Simulation summary

Formula	Symmetry	System	Theory	Insertion voltage V$_{ins}$ (one Zn atom added) [V]	V(host + one Zn atom) − V(host) [Å3]	Zn-induced change in net cell magnetic moment (one atom added) [μ_B]
IrB	P-6m2	interstitial Zn	r2SCAN	-1.08	29.5	0.00
lutetium pyrogermanate (Lu$_{2}$Ge$_{2}$O$_{7}$)	No. 12	interstitial Zn atom	r2SCAN	-1.20	9.5	0.00